DFT results

| formula | space group | case | method | result |
|---|---|---|---|---|
| YInN2 | I41/amd | - | PBEsol | lowest optical phonon at the zone centre (negative if imaginary) 119.2 cm⁻¹; mean electronic relative permittivity 9.379; mean lattice thermal conductivity at 300 K 8.967 W/(m K); lattice thermal conductivity across the c axis at 300 K 8.777 W/(m K); lattice thermal conductivity along the c axis at 300 K 9.348 W/(m K); mean lattice thermal conductivity at 300 K with a single isotope of each element 8.971 W/(m K) |
| TiNH | F-43m | fixed ZrNH cell | B1WC | calculated band gap 1.3 eV |
| ordered Hf1.5Ti0.5CN | P4mm | - | SCAN | formation energy -1.6 eV per atom |
| ZrPd2Au | Fmmm | - | PET-OMAD-S (machine-learned potential) | volume 16 Å³ per atom |